Calculated properties

## half-Heusler TiIrAs
mBEEF results
E_f: -0.97 eV atom⁻¹

## MgCdZn2S4 [Amm2]
r2SCAN results
harmonic mean of the directional hole effective masses: 0.580 m0

## Ba2ZrSnO6 [Fm-3m], at 4.5 GPa
PBEsol results
V/N: 13.9 Å3/atom

## Al2VAsO8 [F-43m]
r2SCAN results
V/N: 10.7 Å3/atom

## LaNi3Si [P4mm]
r2SCAN results
E_f: -0.50 eV atom⁻¹

## CaNiAg4 [P-6m2]
HSE06 results
remark: doubtful: it includes the strain energy of another functional's geometry
E_f: -0.03 eV atom⁻¹

## Be2SnGeP4 [I-4], -1% biaxial strain in the (001) plane
LAK results
calculated minimum direct band gap: 1.804 eV

## KTlCu4Nb2S8 [Pm], +2% biaxial strain in the (100) plane
HSE06 results
calculated energy band gap: 2.50 eV